Computed values

Within PBEsol, ScAl4As3Se3 (space group Pmm2) is found to have an energy of formation of -0.6 eV/atom. The (010) surface of rubidium selenide (Rb2Se5) (space group No. 12) (21.2 Å thin film) was studied in PBEsol, where its calculated smallest direct gap equals 0.730 eV. Neutral Ga_{Ag} in Au-Ag-Ga compound Au5AgGa (space group No. 123) (calculated in a cell of 28 atoms) was studied in r2SCAN+SOC, where its density of states within about 0.4 eV of the Fermi level equals 0.296 states/eV per atom. Within rMS-RPBEl, gadolinium oxide (GdO2) (space group No. 12) (remark: doubtful: it includes the strain energy of another functional's geometry) is found to have an energy of formation of -2.7 eV/atom.